We ran r2SCAN-L on a neutral O interstitial in ZrHf₇N₆ (Pm) (periodic cell with 28 atoms) and found that its density of states within about 0.4 eV of the Fermi level is 0.330 states/eV per atom.
When Tl replacing In in SnInMg₆ (P4/mmm) (substituted fraction x = 1/8) is calculated with r2SCAN+SOC (remark: doubtful), the density of states within about 0.4 eV of the Fermi level is 0.422 states/eV per atom.